First-principles data

SrCa2YPd [P4/mmm]
functional: r²SCAN
wavelength (dip in reflectance): 690 nm
reflectance (dip in reflectance): 61 %

ScTi₂NiCu₂Al₃ [Amm2]
functional: r²SCAN
reflectance (450 nm): 49 %
reflectance (550 nm): 54 %
reflectance (633 nm): 56 %
reflectance (650 nm): 56 %